{"compound": "monoclinic RbHgAuS2", "space_group": "P2/c", "method": "r2SCAN+rVV10", "formation energy relative to the convex hull [meV/atom]": 20, "cohesive energy per atom [eV atom⁻¹]": 2.91, "calculated density [g cm⁻³]": 6.66, "formation energy per atom including spin-orbit coupling [eV atom⁻¹]": -0.595}
{"compound": "Rb2MoOBr5", "space_group": "I4mm", "method": "r2SCAN+U+rVV10", "formation energy relative to the convex hull [meV/atom]": 13, "calculated density [g cm⁻³]": 4.12}